Computed values

At the HSE06 level, LiGaSeS [I212121] ((001) biaxial strain, ε = -1.5%) shows a lowest optical phonon at the zone centre (negative if imaginary) of 90.30 cm⁻¹.
According to GGA-PBEsol, Fe2Pd3Zn [P4/mmm] has a lowest optical phonon at the zone centre (negative if imaginary) of 86.81 cm⁻¹.